DFT results

Mn2GeTe4 [Pnma], (101) surface
functional: r2SCAN+rVV10
workfunction: 5.04 eV

Heusler Co2MnSb [Fm-3m], (210) surface
functional: r²SCAN
workfunction: 4.12 eV

tetragonal AcCuSb<sub>2</sub> [P4/nmm, tetragonal], (102) surface plane
functional: r2SCAN+rVV10
workfunction: 3.61 eV

tetragonal BaCu<sub>2</sub>Si<sub>2</sub> [I4/mmm, tetragonal], (110) surface plane
functional: r²SCAN
workfunction: 3.13 eV

rhombohedral Cu<sub>2</sub>NiTh [R-3m, rhombohedral], (01-12) surface plane, spin-unpolarized
functional: r²SCAN
workfunction: 3.49 eV

rhombohedral C<sub>2</sub>TiW<sub>2</sub> [R-3m, rhombohedral], (01-15) surface plane
functional: r²SCAN
workfunction: 4.12 eV

monoclinic Al<sub>3</sub>W [C2/m, monoclinic], (312) surface plane
functional: r²SCAN
workfunction: 4.45 eV

Ta3GaSi5 [C2], (201) surface
functional: r²SCAN
workfunction: 4.37 eV

tetragonal FeRh<sub>2</sub>Zn [I4/mmm, tetragonal], (101) surface plane
functional: r²SCAN
workfunction: 4.52 eV

B5CN4 [Pmma], (103) surface
functional: PBEsol
workfunction: 4.48 eV

tetragonal AuTiW<sub>2</sub> [P4<sub>2</sub>/mmc, tetragonal], (211) surface plane
functional: r²SCAN
workfunction: 4.35 eV

Ti6Sn2O [P-3m1], (20-21) surface
functional: r²SCAN
workfunction: 3.88 eV

cubic B<sub>6</sub>Ni<sub>20</sub>Ti<sub>3</sub> [Fm-3m, cubic], (100) surface plane, spin-unpolarized
functional: r²SCAN
workfunction: 4.54 eV

cubic perovskite BaNbO3 [Pm-3m], (210) surface
functional: r²SCAN
workfunction: 2.13 eV

La2Pt [Pnma], (001) surface
functional: r²SCAN
workfunction: 2.49 eV

Hf12Ti5N18 [P-3m1], (0001) surface
functional: r²SCAN
workfunction: 4.29 eV

CrB-type CuZr, (130) surface plane
functional: r²SCAN
workfunction: 3.91 eV

tetragonal CdCr<sub>3</sub>GeRu<sub>2</sub> [P4/nmm, tetragonal], (001) surface plane
functional: r²SCAN
workfunction: 3.76 eV

orthorhombic GaGe<sub>2</sub>Ni<sub>3</sub>Si<sub>3</sub> [Imm2, orthorhombic], (100) surface plane, spin-unpolarized
functional: r²SCAN
workfunction: 4.82 eV

hexagonal Pt<sub>4</sub>Re<sub>3</sub> [P6<sub>3</sub>/m, hexagonal], (11-20) surface plane
functional: r²SCAN
workfunction: 5.35 eV

trigonal Al<sub>2</sub>CNb<sub>2</sub> [P-3m1, trigonal], (0001) surface plane
functional: r²SCAN
workfunction: 4.18 eV

orthorhombic AsNiTa [Pnma, orthorhombic], (210) surface plane, spin-unpolarized
functional: r²SCAN
workfunction: 4.38 eV

LiFeIr2 [Fm-3m], (331) surface
functional: r²SCAN
workfunction: 4.14 eV

rhombohedral N<sub>4</sub>SrTh<sub>3</sub> [R-3m, rhombohedral], (01-18) surface plane
functional: r²SCAN
workfunction: 2.22 eV